DFT results

Formula; Space group; Case; Theory; Remark; Net p spin on the atom (in its PAW sphere) [electrons]
alpha-gallium mononitride; -; Ca-Zn pair (Ca_{Ga}–Zn_{Ga}), charge -1, spin 1/2, about Cs symmetry, nucleus: N with 4 Ga at 1.93 to 1.96 Å, 2.9 Å from the atom with the most spin, mean of 2 alike; HSE06 hybrid DFT; -; 0.030
wurtzite aluminium nitride; -; Ge-Hf pair (Ge_{Al}–Hf_{Al}), charge -1, spin 1/2, about Cs symmetry, nucleus: N with 4 Al at 1.89 to 1.91 Å, 3.5 Å from the atom with the most spin, mean of 2 alike; HSE06 hybrid DFT; -; 0.006
rock-salt magnesium monoxide; -; F-vacancy pair (F_{O}–V_{Mg}), charge +2, spin 3/2, about C2v symmetry, nucleus: O with 5 Mg at 2.06 to 2.08 Å, 3.01 Å from the atom with the most spin, mean of 2 alike; HSE06 hybrid DFT; HSE06, which gave the structure, may spread the hole too far; 0.149
monoclinic hafnium dioxide; -; S-Sn pair (S_{O}–Sn_{Hf}), charge -1, spin 1/2, on the O site with 3 Hf at a mean 2.08 Å, about C1 symmetry, nucleus: O with 2 Hf at 2.01 to 2.09 Å and 1 Sn at 2.04 Å, 2.04 Å from the atom with the most spin; HSE06 hybrid DFT; this charge is never the stable one; 0.029
hafnium zirconate; Pc, No. 7; Al-Ti pair (Al_{Hf}–Ti_{Hf}), polar orthorhombic phase, Hf and Zr in alternate (001) planes, charge 0, spin 1/2, about C1 symmetry, nucleus: O with 1 Al at 2.02 Å, 1 Hf at 2.05 Å, 1 Zr at 2.19 Å and 1 O at 2.26 Å, 2.26 Å from the atom with the most spin; HSE06 hybrid DFT; a lower, rearranged state exists; 0.198
m-zirconium oxide; -; Au-for-Zr substitution, charge -2, spin 1/2, about C1 symmetry, nucleus: O with 4 Zr at 2.11 to 2.28 Å, 4.49 Å from the atom with the most spin; HSE06 hybrid DFT; -; 0.007
rutile GeO2; P42/mnm; N on O's site next to a vacancy of O, charge 0, spin 1/2, about C2v symmetry, nucleus: O with 3 Ge at 1.87 to 1.93 Å, 3.99 Å from the atom with the most spin, mean of 4 alike; HSE06 hybrid DFT; this charge is never the stable one; 0.008
α-aluminium oxide; R-3c, No. 167; C-vacancy pair (C_{Al}–V_{Al}), charge +2, spin 2, about C1 symmetry, nucleus: O with 4 Al at 1.87 to 1.99 Å, 9.97 Å from the atom with the most spin; HSE06 hybrid DFT; the ground state is unsure; 0.117